Calculated properties

At the r2SCAN+U+rVV10 level, Ni₄Nb₂O₉ (100) [Pbcn] shows an IP of 6.01 eV. According to r2SCAN+U, CuV(PO₄)₂ (010) [P2₁/m] has an IP of 7.65 eV. At the r2SCAN+rVV10 level, Ba₂AsS₃I (201) [Pnma] shows an IP of 4.61 eV. According to r2SCAN+rVV10, MnOCl (001) [P2₁/m] has an IP of 7.15 eV. At the DFT-r2SCAN level, LiNiSbO₄ (101) [Imma] shows an IP of 4.22 eV. According to r2SCAN+rVV10, CaTm₂Te₄ (111) [P2/m] (remark: 4f levels left out) has an IP of 5.22 eV. According to r2SCAN+U, a (110) slab of popovite (Cu₅O₂(AsO₄)₂) has an IP of 6.88 eV. According to DFT-r2SCAN, Ag₂MgSiTe₄ (001) [I4̄2m] has an IP of 5.13 eV.